{"formula": "Li3NbO4", "sg": "I4/mmm", "case": "at 9 GPa", "xc": "DSH", "theoretical bandgap [eV]": 3.3}
{"formula": "ordered LaZnAl₀.₅Ga₀.₅", "sg": "Cm, no. 8", "xc": "hybrid DFT (HSE06)", "theoretical bandgap [eV]": 0.0}
{"formula": "LaBiIn₂O₆", "sg": "Imm2, no. 44", "xc": "hybrid DFT (HSE06)", "theoretical bandgap [eV]": 4.0}
{"formula": "CsYSe₂", "sg": "R3̄m, no. 166", "xc": "hybrid DFT (HSE06)", "theoretical bandgap [eV]": 2.7}
{"formula": "KInO₂", "sg": "P6₃/mmc, no. 194", "xc": "AM05", "theoretical bandgap [eV]": 2.3}
{"formula": "Zr₂AlC", "sg": "R3m, no. 160", "xc": "HSE03", "theoretical bandgap [eV]": 0.0}
{"formula": "Ba₂SrNa", "sg": "F4̄3m, no. 216", "case": "at the lattice parameters of Ba₂SrCa", "xc": "hybrid DFT (HSE06)", "theoretical bandgap [eV]": 0.0}
{"formula": "CsIBr₂ (cesium dibromoiodide)", "sg": "R3̄m, no. 166", "xc": "AM05", "theoretical bandgap [eV]": 1.7}
{"formula": "BaSrAg2Zn2", "sg": "P-3m1", "xc": "r2SCAN+SOC", "theoretical bandgap [eV]": 0.0}
{"formula": "Sr₂AgO₂I", "sg": "R3̄m, no. 166", "xc": "hybrid DFT (HSE06)", "theoretical bandgap [eV]": 3.8}
{"formula": "InS (indium monosulfide)", "sg": "R3̄m, no. 166", "xc": "PBE0", "theoretical bandgap [eV]": 2.2, "experiment": "InS (orthorhombic, Pnnm): band gap 2.07 eV (4.2 K)"}
{"formula": "ordered Mg₀.₂₅Zn₀.₇₅S₀.₅Se₀.₅", "sg": "R3m, no. 160", "case": "ε = +1% along [0001], all other strain components zero", "xc": "hybrid DFT (HSE06)", "theoretical bandgap [eV]": 2.6}
{"formula": "MnNiO₂", "sg": "Cmmm, no. 65", "case": "P = 8 GPa", "xc": "DFT (r2SCAN)", "theoretical bandgap [eV]": 0.0}
{"formula": "Nb₆Cr", "sg": "C2/m, no. 12", "case": "+0.5% axial strain in the [100] direction", "xc": "HSE12s", "theoretical bandgap [eV]": 0.0}
{"formula": "Sr₂Sc₂Si₂O", "sg": "I4/mmm, no. 139", "xc": "LAK", "theoretical bandgap [eV]": 0.0}
{"formula": "Lu₂MoO₆", "sg": "I4̄2m, no. 121", "xc": "r2SCAN+rVV10", "theoretical bandgap [eV]": 3.6}
{"formula": "ordered Mg₀.₂Zn₀.₈Se₀.₆Te₀.₄", "sg": "R3m, no. 160", "xc": "DFT-PBEsol", "theoretical bandgap [eV]": 0.5}
{"formula": "GaBrI2", "sg": "P-1", "xc": "r2SCANh", "theoretical bandgap [eV]": 3.3}
{"formula": "scheelite-type BaMoO4", "sg": "I41/a", "case": "+1.6% uniaxial strain along [100]", "xc": "DFT (r2SCAN)", "theoretical bandgap [eV]": 4.5, "experiment": "unstrained BaMoO4 (scheelite, I41/a): optical gap 4.3 eV (powder, solid-state synthesis at 900 C, crystallite size 154 nm, UV-Vis absorption)"}
{"formula": "Li₂YSbTe₂Se₂", "sg": "P2/m, no. 10", "xc": "DFT (r2SCAN)", "theoretical bandgap [eV]": 0.9}
{"formula": "ZnS (zinc sulfide)", "sg": "P3m1, no. 156", "case": "(101̄0) in-plane biaxial strain of +1%", "xc": "EV93", "theoretical bandgap [eV]": 2.7, "experiment": "unstrained ZnS (phase not stated): band gap 3.8 eV (298 K)"}
{"formula": "OsGa3", "sg": "P42/mnm", "case": "+2.4% biaxial strain in the (001) plane, other dimensions held", "xc": "DFT-PBEsol", "theoretical bandgap [eV]": 0.6}
{"formula": "Sc₂InYN₄", "sg": "P2/m, no. 10", "xc": "DFT (LDA)", "theoretical bandgap [eV]": 0.6}
{"formula": "LaPdIn₂Si", "sg": "Imm2, no. 44", "xc": "HISS", "theoretical bandgap [eV]": 0.0}